Simulation summary

compound	space group	system	functional	result
Bi2Ge3O9	P63/m	-	HSE06	theoretical widest gap near the Fermi level 4.678 eV; theoretical gap between filled and empty levels 4.678 eV
Ag2HgSnSTe3	Cm	-	HSE06	theoretical widest gap near the Fermi level 0.403 eV; theoretical gap between filled and empty levels 0.403 eV
In2Ga2SSe3	P1	neutral selenium vacancy (V_{Se}) (site 4 of 6), periodic cell with 32 atoms	GW (G0W0@r²SCAN)	theoretical widest gap near the Fermi level 1.249 eV; theoretical gap between filled and empty levels 1.249 eV
Ca4Sn3GeN8	R-3m	neutral native calcium interstitial (Ca_{i}), periodic cell with 32 atoms	r2SCAN	theoretical widest gap near the Fermi level 0.913 eV; theoretical gap between filled and empty levels 0.913 eV
strontium orthogermanate (Sr2GeO4)	P21/m	neutral fluorine interstitial (F_{i}), periodic cell with 28 atoms	HSE06	theoretical widest gap near the Fermi level 3.180 eV; theoretical gap between filled and empty levels 2.342 eV; net spin moment of the cell 1 μB; largest spin moment on one atom 0.495 μB
Rb2AcLaSe4	P2/m	barium on the lanthanum site (Ba_{La}), site fraction 1/4	MGGAC	theoretical widest gap near the Fermi level 3.235 eV; theoretical gap between filled and empty levels 0.000 eV
MgZn3Se4	P-43m	neutral zinc vacancy (V_{Zn}), periodic cell with 32 atoms	HSE06	theoretical widest gap near the Fermi level 2.520 eV; theoretical gap between filled and empty levels 0.000 eV
NaCaLaF6	P3	-	PBEsol	theoretical widest gap near the Fermi level 6.719 eV; theoretical gap between filled and empty levels 6.719 eV